Calculated properties

With HSE06 ΔSCF on r2SCAN geometries, we obtain for an In atom (with a share of the trapped electrons; neighbours O at 2.26, 2.41, 2.52 and 2.54 Å; nearest metal In at 3.18 Å; 2.66 Å from the defect) at interstitial H (charge -1; as a hydroxyl; nearest metals Zn at 2.6 Å, In at 2.7 Å, In at 2.7 Å, In at 2.7 Å and In at 2.9 Å) in amorphous InGaZnO4 cooled from the melt at 270 K/ps (remark: not checked against measurements; a learned potential made the glass; it may ionize in a larger cell; metals trap two of the electrons, and in HSE06 such forms are almost never as stable as charge +1; without the cell's charged background, about 0.2 eV higher per unit of positive charge) a core-level In 3d binding-energy shift (relative to its element's mean in the defect-free film) of -1.00 eV.

Calculations on an In atom (with a share of the trapped electrons; neighbours O at 2.05, 2.15 and 2.28 Å; nearest metal In at 2.88 Å; 1.3 Å from the defect) at an O vacancy (charge 0; the missing O was bonded to 3 In; nearest metals In at 1.3 Å, In at 1.9 Å, In at 2.5 Å, In at 3.6 Å and In at 3.6 Å) in amorphous indium gallium zinc oxide with an atomic ratio of In:Ga:Zn = 10:1:1 with LAK ΔSCF on r2SCAN geometries (remark: not checked against measurements; a learned potential made the glass; includes a lasting rearrangement of the glass) yield a core-level In 3d binding-energy shift (relative to its element's mean in the defect-free film) of -0.16 eV.

With HSE06 ΔSCF on r2SCAN geometries, we obtain for an In atom (with a share of the trapped electrons; neighbours O at 2.07, 2.15, 2.16 and 2.19 Å; nearest metal In at 2.87 Å; 2.19 Å from the defect) at an O vacancy (charge 0; the missing O was bonded to 4 In; nearest metals In at 1.8 Å, In at 2.2 Å, In at 2.3 Å, In at 2.4 Å and Ga at 3.6 Å) in amorphous InGaO_x (In/Ga = 3/1) (remark: not checked against measurements; a learned potential made the glass) a core-level In 3d binding-energy shift (relative to its element's mean in the defect-free film) of -0.31 eV.

Calculations on an In atom (bonded to 4 O at 2.01 to 2.18 Å; 2.4 Å from the defect's centre; 1.5 Å into the amorphous InGaZnO4 from the interface) at an O vacancy with added F (charge +1; 2.6 Å into the amorphous InGaZnO4 from the interface) in a stack of a-HfO2-coated a-InGaZnO4 with HSE06 ΔSCF (remark: atoms' shifts narrowly missed their lab check; one small model of the interface; includes a wider rearrangement of the stack) yield a core-level In 3d binding-energy shift (relative to the mean line inside the amorphous InGaZnO4 without the defect) of 0.21 eV.

Calculations on a metal with a share of the trapped electrons at interstitial H (charge -1; with two electrons trapped on metals) in amorphous indium gallium zinc oxide with an atomic ratio of In:Ga:Zn = 3:2:1 with LAK ΔSCF on r2SCAN geometries (remark: not checked against measurements; a learned potential made the glass; without the cell's charged background, about 0.2 eV higher per unit of positive charge; some sites may ionize in a larger cell; most sites include a lasting rearrangement of the glass; most sites are probably less stable than at charge +1) yield a core-level In 3d binding-energy shift (relative to its element's mean in the defect-free film, mean over 15 sites where that is In) of -0.34 eV, a core-level In 3d binding-energy shift (relative to its element's mean in the defect-free film, lowest of 15 sites where that is In) of -0.87 eV, a core-level In 3d binding-energy shift (relative to its element's mean in the defect-free film, highest of 15 sites where that is In) of 0.00 eV, a core-level In 3d binding-energy shift (relative to its element's mean in the defect-free film, mean over the 8 sites where it's bonded to 4 O) of -0.41 eV and a core-level In 3d binding-energy shift (relative to its element's mean in the defect-free film, mean over the 4 sites where it's bonded to 5 O) of -0.32 eV.

Calculations on an In atom (neighbours O at 2.07, 2.07, 2.13, 2.18 and 2.20 Å; nearest metal Zn at 3.08 Å) in amorphous In-Ga-Zn oxide (In:Ga:Zn = 2:1:2) (defect-free, quenched sample 4) with r2SCAN ΔSCF (remark: not checked against measurements; a learned potential made the glass) yield a core-level In 3d binding-energy shift (relative to its element's mean in the defect-free film) of 0.21 eV.

With r2SCAN ΔSCF, we obtain for a substitutional Ta impurity at the In site in bixbyite In2O3 (charge +2, on the In site with 6 O at 2.13 to 2.23 Å, atom: In with 6 O at 2.15 to 2.31 Å, 3.4 Å from the defect) (remark: such values missed their lab check, which had only other elements) a core-level In 3d binding-energy shift (relative to the same site in the perfect crystal) of 0.85 eV, a core-level In 3d binding-energy shift (relative to the mean over In's sites in the perfect crystal) of 0.81 eV, an initial-state part of the In 3d shift (relative to the same site in the perfect crystal) of 0.86 eV and a final-state (screening) part of the In 3d shift (relative to the same site in the perfect crystal) of -0.01 eV.

Calculations on an In atom (neighbours O at 2.06, 2.07, 2.12, 2.14 and 2.34 Å; nearest metal Ga at 3.19 Å; 2.56 Å from the defect) at interstitial H (charge +1; as a hydroxyl; nearest metals Ga at 2.4 Å, In at 2.6 Å, In at 2.6 Å, In at 2.9 Å and In at 3.2 Å) in amorphous InGaO_x (In/Ga = 1/1) with HSE06 ΔSCF on r2SCAN geometries (remark: not checked against measurements; a learned potential made the glass; without the cell's charged background, about 0.2 eV higher per unit of positive charge) yield a core-level In 3d binding-energy shift (relative to its element's mean in the defect-free film) of 0.78 eV.

Calculations on an In atom (neighbours O at 2.13, 2.13, 2.18, 2.21 and 2.23 Å; H at 1.86 Å; nearest metal Ga at 3.13 Å; 1.86 Å from the defect) at an O vacancy holding one H (charge -1; as H on metal; the missing O was bonded to 3 In and 1 Ga; nearest metals In at 1.6 Å, In at 1.7 Å, In at 2.5 Å, In at 3.3 Å and In at 3.4 Å) in amorphous indium gallium zinc oxide with an atomic ratio of In:Ga:Zn = 4:1:1 with r2SCAN ΔSCF (remark: not checked against measurements; a learned potential made the glass; it may ionize in a larger cell; metals trap two of the electrons, and in HSE06 such forms are almost never as stable as charge +1; without the cell's charged background, about 0.2 eV higher per unit of positive charge) yield a core-level In 3d binding-energy shift (relative to its element's mean in the defect-free film) of -0.24 eV.

With r2SCAN ΔSCF, we obtain for the In–Si complex (In(Si)–Si(i)) in diamond cubic Si (charge +1, atom: In with 5 Si at 2.42 to 2.72 Å, part of the defect) (remark: such values missed their lab check, which had only other elements; one k-point can split like atoms by about 0.3 eV) a core-level In 3d binding-energy shift (relative to In on Si's site at charge -1) of 1.62 eV, an initial-state part of the In 3d shift (relative to In on Si's site at charge -1) of 1.64 eV and a final-state (screening) part of the In 3d shift (relative to In on Si's site at charge -1) of -0.02 eV.

Calculations on an In atom (neighbours O at 2.07, 2.08, 2.19, 2.20 and 2.24 Å; nearest metal Ga at 3.28 Å; 2.59 Å from the defect) at an O vacancy (charge +2; the missing O was bonded to 2 In and 1 Ga; nearest metals Ga at 1.8 Å, In at 2.5 Å, In at 2.6 Å, In at 2.9 Å and In at 3.4 Å) in amorphous In-Ga oxide (In:Ga = 2:1) with r2SCAN ΔSCF (remark: not checked against measurements; a learned potential made the glass; includes a lasting rearrangement of the glass; without the cell's charged background, about 0.2 eV higher per unit of positive charge) yield a core-level In 3d binding-energy shift (relative to its element's mean in the defect-free film) of 0.47 eV.

With r2SCAN ΔSCF, we obtain for a metal with a share of the trapped electrons at interstitial H (charge -1; with two electrons trapped on metals) in amorphous In-Ga-Zn oxide (In:Ga:Zn = 1:3:2) (remark: not checked against measurements; a learned potential made the glass; without the cell's charged background, about 0.2 eV higher per unit of positive charge; some sites may ionize in a larger cell; some sites include a lasting rearrangement of the glass; most sites are probably less stable than at charge +1) a core-level In 3d binding-energy shift (relative to its element's mean in the defect-free film, mean over 14 sites where that is In) of -0.55 eV, a core-level In 3d binding-energy shift (relative to its element's mean in the defect-free film, lowest of 14 sites where that is In) of -0.90 eV, a core-level In 3d binding-energy shift (relative to its element's mean in the defect-free film, highest of 14 sites where that is In) of -0.22 eV, a core-level In 3d binding-energy shift (relative to its element's mean in the defect-free film, mean over the 5 sites where it's bonded to 3 O) of -0.65 eV and a core-level In 3d binding-energy shift (relative to its element's mean in the defect-free film, mean over the 6 sites where it's bonded to 4 O) of -0.43 eV.

Calculations on an In atom (neighbours O at 2.10, 2.13, 2.13, 2.17 and 2.19 Å; nearest metal Ga at 2.98 Å; 2.29 Å from the defect) at an O vacancy (charge +2; the missing O was bonded to 1 In, 1 Ga and 1 Zn; nearest metals In at 2.3 Å, Zn at 2.5 Å, Ga at 2.7 Å, In at 3.4 Å and In at 3.5 Å) in amorphous indium gallium zinc oxide with an atomic ratio of In:Ga:Zn = 1:1:4 with r2SCAN ΔSCF (remark: not checked against measurements; a learned potential made the glass; without the cell's charged background, about 0.2 eV higher per unit of positive charge) yield a core-level In 3d binding-energy shift (relative to its element's mean in the defect-free film) of 0.32 eV.

With LAK ΔSCF on r2SCAN geometries, we obtain for an In atom (neighbours O at 2.11, 2.14, 2.21, 2.23, 2.24 and 2.26 Å; nearest metal Zn at 2.93 Å) in amorphous In-Ga-Zn oxide (In:Ga:Zn = 4:2:3) (defect-free, quenched sample 2) (remark: not checked against measurements; a learned potential made the glass) a core-level In 3d binding-energy shift (relative to its element's mean in the defect-free film) of -0.21 eV.

With HSE06 ΔSCF on r2SCAN geometries, we obtain for an In atom (with a share of the trapped electrons; neighbours O at 2.11, 2.16 and 2.34 Å; nearest metal Ga at 2.65 Å; 2.75 Å from the defect) at interstitial H (charge -1; as a hydroxyl; nearest metals Ga at 2.3 Å, In at 2.5 Å, In at 2.7 Å, In at 2.9 Å and Zn at 3.2 Å) in amorphous indium gallium zinc oxide with an atomic ratio of In:Ga:Zn = 2:2:1 (remark: not checked against measurements; a learned potential made the glass; metals trap two of the electrons, and in HSE06 such forms are almost never as stable as charge +1; without the cell's charged background, about 0.2 eV higher per unit of positive charge) a core-level In 3d binding-energy shift (relative to its element's mean in the defect-free film) of 0.03 eV.

With HSE06 ΔSCF on r2SCAN geometries, we obtain for an In atom (with a share of the trapped electrons; neighbours O at 2.07, 2.22, 2.23 and 2.27 Å; nearest metal Zn at 2.80 Å; 3.29 Å from the defect) at interstitial H (charge -1; as a hydroxyl; nearest metals In at 2.6 Å, In at 2.7 Å, In at 2.7 Å, Zn at 2.9 Å and Zn at 3.1 Å) in amorphous InZnO_x (In/Zn = 1/1) (remark: not checked against measurements; a learned potential made the glass; metals trap two of the electrons, and in HSE06 such forms are almost never as stable as charge +1; includes a lasting rearrangement of the glass; without the cell's charged background, about 0.2 eV higher per unit of positive charge) a core-level In 3d binding-energy shift (relative to its element's mean in the defect-free film) of -0.10 eV.

Calculations on an In atom (with a share of the trapped electrons; neighbours O at 2.16, 2.16, 2.21, 2.29 and 2.29 Å; nearest metal In at 2.96 Å; 1.89 Å from the defect) at an O vacancy (charge 0; the missing O was bonded to 2 In and 1 Ga; nearest metals In at 1.7 Å, In at 1.9 Å, Ga at 2.3 Å, In at 3.3 Å and In at 3.7 Å) in amorphous indium gallium zinc oxide with an atomic ratio of In:Ga:Zn = 3:1:2 with HSE06 ΔSCF on r2SCAN geometries (remark: not checked against measurements; a learned potential made the glass; it may ionize in a larger cell) yield a core-level In 3d binding-energy shift (relative to its element's mean in the defect-free film) of -0.86 eV.

Calculations on a metal with a share of the trapped electrons at interstitial H (charge -1; with two electrons trapped on metals) in amorphous indium gallium zinc oxide with an atomic ratio of In:Ga:Zn = 1:1:2 with LAK ΔSCF on r2SCAN geometries (remark: not checked against measurements; a learned potential made the glass; without the cell's charged background, about 0.2 eV higher per unit of positive charge; some sites may ionize in a larger cell; some sites aren't minima in HSE06; most sites include a lasting rearrangement of the glass; most sites are probably less stable than at charge +1) yield a core-level In 3d binding-energy shift (relative to its element's mean in the defect-free film, mean over 20 sites where that is In) of -0.46 eV, a core-level In 3d binding-energy shift (relative to its element's mean in the defect-free film, lowest of 20 sites where that is In) of -1.07 eV, a core-level In 3d binding-energy shift (relative to its element's mean in the defect-free film, highest of 20 sites where that is In) of 0.02 eV, a core-level In 3d binding-energy shift (relative to its element's mean in the defect-free film, mean over the 8 sites where it's bonded to 3 O) of -0.43 eV, a core-level In 3d binding-energy shift (relative to its element's mean in the defect-free film, mean over the 9 sites where it's bonded to 4 O) of -0.50 eV and a core-level In 3d binding-energy shift (relative to its element's mean in the defect-free film, mean over the 3 sites where it's bonded to 5 O) of -0.41 eV.

With HSE06 ΔSCF on r2SCAN geometries, we obtain for an In atom (with a share of the trapped electrons; neighbours O at 2.20, 2.21, 2.22, 2.30 and 2.45 Å; nearest metal Ga at 2.71 Å; 1.98 Å from the defect) at an O vacancy (charge 0; the missing O was bonded to 1 In, 1 Ga and 2 Zn; nearest metals Ga at 1.5 Å, In at 2.0 Å, Zn at 2.1 Å, Zn at 2.8 Å and Zn at 2.9 Å) in amorphous In-Ga-Zn oxide (In:Ga:Zn = 5:1:6) (remark: not checked against measurements; a learned potential made the glass) a core-level In 3d binding-energy shift (relative to its element's mean in the defect-free film) of -0.33 eV.

With r2SCAN ΔSCF, we obtain for an In atom (with a share of the trapped electrons; neighbours O at 2.11, 2.22, 2.23 and 2.42 Å; nearest metal Zn at 2.56 Å; 2.94 Å from the defect) at an O vacancy holding one H (charge -1; as H on metal; the missing O was bonded to 2 In and 2 Zn; nearest metals Zn at 1.5 Å, Zn at 2.1 Å, In at 2.5 Å, In at 2.5 Å and In at 2.9 Å) in amorphous indium gallium zinc oxide with an atomic ratio of In:Ga:Zn = 2:1:1 (remark: not checked against measurements; a learned potential made the glass; it may ionize in a larger cell; metals trap two of the electrons, and in HSE06 such forms are almost never as stable as charge +1; includes a lasting rearrangement of the glass; without the cell's charged background, about 0.2 eV higher per unit of positive charge) a core-level In 3d binding-energy shift (relative to its element's mean in the defect-free film) of -0.32 eV.

Calculations on an In atom (with a share of the trapped electrons; neighbours O at 2.14, 2.17, 2.23 and 2.61 Å; nearest metal Zn at 2.66 Å; 2.4 Å from the defect) at interstitial H (charge -1; as a hydroxyl; nearest metals Ga at 2.3 Å, In at 2.4 Å, Ga at 2.6 Å, Zn at 2.6 Å and In at 2.6 Å) in amorphous In-Ga-Zn oxide (In:Ga:Zn = 1:2:1) with HSE06 ΔSCF on r2SCAN geometries (remark: not checked against measurements; a learned potential made the glass; metals trap two of the electrons, and in HSE06 such forms are almost never as stable as charge +1; includes a lasting rearrangement of the glass; without the cell's charged background, about 0.2 eV higher per unit of positive charge) yield a core-level In 3d binding-energy shift (relative to its element's mean in the defect-free film) of -0.50 eV.

Calculations on an In monovacancy in zinc-blende InP (charge -3, atom: In with 4 P at 2.52 to 2.60 Å, 4.0 Å from the defect) with HSE06 ΔSCF on r2SCAN geometries (remark: such values missed their lab check, which had only other elements; one k-point can split like atoms by about 0.3 eV) yield a core-level In 3d binding-energy shift (relative to the perfect crystal) of -0.88 eV.

Calculations on an In atom (bonded to 2 O at 2.02 to 2.17 Å and 2 As at 2.65 to 2.69 Å; 0.5 Å into the InAs from the interface) in a stack of HfO2 on InAs(001) with In termination with PBEsol ΔSCF on HSE06 geometries (remark: atoms' shifts narrowly missed their lab check; one small model of the interface) yield a core-level In 3d binding-energy shift (relative to the mean line inside the InAs) of 0.03 eV, an initial-state part of the In 3d shift (relative to the mean line inside the InAs) of -0.29 eV and a final-state (screening) part of the In 3d shift (relative to the mean line inside the InAs) of 0.32 eV.

Calculations on an In atom (neighbours O at 2.09, 2.13, 2.18, 2.18 and 2.18 Å; H at 1.87 Å; nearest metal In at 3.13 Å; 1.87 Å from the defect) at an O vacancy holding one H (charge -1; as H on metal; the missing O was bonded to 3 In; nearest metals In at 1.9 Å, In at 2.0 Å, In at 2.4 Å, In at 2.7 Å and Zn at 4.0 Å) in amorphous InZnO_x (In/Zn = 5/1) with LAK ΔSCF on r2SCAN geometries (remark: not checked against measurements; a learned potential made the glass; the structure isn't a minimum in HSE06; it may ionize in a larger cell; metals trap two of the electrons, and in HSE06 such forms are almost never as stable as charge +1; without the cell's charged background, about 0.2 eV higher per unit of positive charge) yield a core-level In 3d binding-energy shift (relative to its element's mean in the defect-free film) of -0.69 eV.